Simulation summary

compound  symmetry  case  functional  remark  result
ordered Ba0.5Sr0.5ZrO3  Amm2  +2.4% biaxial strain in the (001) plane  DFT (PBEsol)  -  strain energy per atom 14.47 meV atom⁻¹; half-trace of the in-plane stress tensor (compression negative) 6.714 GPa
Si3Ge2Sn  Imm2  +1.2% biaxial strain in the (001) plane  r2SCAN meta-GGA  -  strain energy per atom 2.768 meV atom⁻¹; half-trace of the in-plane stress tensor (compression negative) 1.650 GPa
ZrS2  -  sheet, +0.75% biaxial strain in its plane  SevenNet-l3i5 (machine-learned potential)  -  strain energy per atom 1.191 meV atom⁻¹; avg. in-plane σ2D (tension > 0) 0.633 N/m
Cs3Cu8Se6  C2/m  +1% biaxial strain in the (001) plane, other dimensions held  PET-OMat-S (machine-learned potential)  -  strain energy per atom 1.223 meV atom⁻¹; half-trace of the in-plane stress tensor (compression negative) 0.844 GPa
ordered Ga1.5Al0.5O3  Cm  +2% uniaxial strain along [010]  PET-MAD-S 1.6 (machine-learned potential)  -  strain energy per atom 3.374 meV atom⁻¹; uniaxial normal stress (compression negative) 5.316 GPa
delta-GaSe  P63mc  +2.4% biaxial strain in the (0001) plane, other dimensions held  r²SCAN+D3(BJ)-ATM  -  strain energy per atom 10.87 meV atom⁻¹; half-trace of the in-plane stress tensor (compression negative) 2.777 GPa
wurtzite AlN  P63mc  -1.5% uniaxial strain along [11-20]  PBE+D3(BJ)  doubtful: it includes the strain energy of another functional's geometry  strain energy per atom 0.636 meV atom⁻¹
GeSi2N4  P21/m  +2% biaxial strain in the (001) plane  GFN1-xTB (tight binding)  -  strain energy per atom 8.670 meV atom⁻¹; half-trace of the in-plane stress tensor (compression negative) 5.795 GPa
Al4GaP4Sb  Cm  -1.5% biaxial strain in the (001) plane  GFN1-xTB (tight binding)  -  strain energy per atom 3.363 meV atom⁻¹; half-trace of the in-plane stress tensor (compression negative) -1.658 GPa
zinc-blende CdS  F-43m  +2% uniaxial strain along [001]  DFT (PBEsol)  -  strain energy per atom 0.777 meV atom⁻¹; uniaxial normal stress (compression negative) 0.588 GPa
Sr2TiNbO6  P4/mmm  -1.6% uniaxial strain along [001]  MACE-MPA-0 (machine-learned potential)  -  strain energy per atom 3.001 meV atom⁻¹; uniaxial normal stress (compression negative) -4.749 GPa
Cd2WMoO8  P2  +1.2% uniaxial strain along [001]  PBE+rVV10L  -  strain energy per atom 0.844 meV atom⁻¹; uniaxial normal stress (compression negative) 1.766 GPa
cubic FeF3  Pm-3m  +1.6% biaxial strain in the (001) plane  PET-OMat-S (machine-learned potential)  -  strain energy per atom 5.857 meV atom⁻¹; half-trace of the in-plane stress tensor (compression negative) 3.611 GPa
θ-Al2O3  C2/m  -1.2% uniaxial strain along [001]  rigid-ion Morse (force field)  -  strain energy per atom 0.948 meV atom⁻¹; uniaxial normal stress (compression negative) -2.830 GPa
Ti3VO8  Cm  +0.5% biaxial strain in the (001) plane  MACE-MPA-0 (machine-learned potential)  -  strain energy per atom 0.357 meV atom⁻¹; half-trace of the in-plane stress tensor (compression negative) 0.985 GPa
HfGeSi2O8  I-4m2  -1.6% biaxial strain in the (001) plane  DFT (PBE)  -  strain energy per atom 5.233 meV atom⁻¹; half-trace of the in-plane stress tensor (compression negative) -5.144 GPa
LaPd2Ge2  I4/mmm  +2.25% shear strain between [100] and [001]  SevenNet-0 (machine-learned potential)  -  strain energy per atom 0.867 meV atom⁻¹; shearing stress (τ) 0.638 GPa
RbCaInP2  P-4m2  +2.4% biaxial strain in the (001) plane  DFT (PBEsol)  -  strain energy per atom 7.324 meV atom⁻¹; half-trace of the in-plane stress tensor (compression negative) 1.444 GPa
Al5InWO12  P1  +0.5% biaxial strain in the (001) plane  PET-OMat-S (machine-learned potential)  -  strain energy per atom 0.367 meV atom⁻¹; half-trace of the in-plane stress tensor (compression negative) 1.164 GPa
14H-SiC  -  -1.6% biaxial strain in the (0001) plane  MACE-MPA-0 (machine-learned potential)  -  strain energy per atom 9.826 meV atom⁻¹; half-trace of the in-plane stress tensor (compression negative) -9.541 GPa
ordered Ge2PBr0.5Cl0.5  -  2D sheet, +3% uniaxial strain in its plane, at right angles to a shortest lattice vector  DFT (PBEsol)  -  strain energy per atom 1.877 meV atom⁻¹; uniaxial stress (tension positive) 1.099 N/m
Ba2SrTi3O9  Cmmm  -1.2% uniaxial strain along [100]  r2SCAN meta-GGA  -  strain energy per atom 1.853 meV atom⁻¹; uniaxial normal stress (compression negative) -3.697 GPa
W2TeO9  P4/mmm  -2% biaxial strain in the (001) plane  r2SCAN meta-GGA  -  strain energy per atom 25.50 meV atom⁻¹; half-trace of the in-plane stress tensor (compression negative) -15.33 GPa
CuAu-ordered GaAs0.5Sb0.5  -  -0.5% uniaxial strain along [001]  DFT (PBEsol)  -  strain energy per atom 0.127 meV atom⁻¹; uniaxial normal stress (compression negative) -0.333 GPa
AuCu6  R-3m  -0.5% uniaxial strain along [0001]  EAM (force field)  -  strain energy per atom 0.168 meV atom⁻¹; uniaxial normal stress (compression negative) -0.841 GPa
FeAsS  P21/c  -4.5% biaxial strain in the (100) plane  PET-OMat-S (machine-learned potential)  -  strain energy per atom 80.30 meV atom⁻¹; half-trace of the in-plane stress tensor (compression negative) -21.42 GPa
SrCd2As2  P-3m1  +3% uniaxial strain along [1-100], other dimensions held  optB88-vdW  -  strain energy per atom 6.675 meV atom⁻¹; uniaxial normal stress (compression negative) 2.577 GPa
TaMoGeSi3  Amm2  +1.5% biaxial strain in the (001) plane  PET-OMAD-S (machine-learned potential)  -  strain energy per atom 7.205 meV atom⁻¹; half-trace of the in-plane stress tensor (compression negative) 5.305 GPa
IrNi3Si8  R-3m  +2.4% biaxial strain in the (0001) plane, other dimensions held  GFN1-xTB (tight binding)  -  strain energy per atom 11.63 meV atom⁻¹; half-trace of the in-plane stress tensor (compression negative) 4.685 GPa
NaAgO  I4/mmm  +2% uniaxial strain along [001]  PET-MAD-S 1.6 (machine-learned potential)  -  strain energy per atom 1.570 meV atom⁻¹; uniaxial normal stress (compression negative) 1.424 GPa
Fe2PdNiB2  Cm  +4.5% shear strain between [100] and [010]  PET-OMat-S (machine-learned potential)  -  strain energy per atom 4.133 meV atom⁻¹; shearing stress (τ) 3.034 GPa
CdZn3S3Se  R3m  -1.5% uniaxial strain along [0001], other dimensions held  DFT (PBEsol)  -  strain energy per atom 2.077 meV atom⁻¹; uniaxial normal stress (compression negative) -1.832 GPa